1. Ba5Fe4S11 (space group Pmn21): HSE06 calculated energy gap 2.0 eV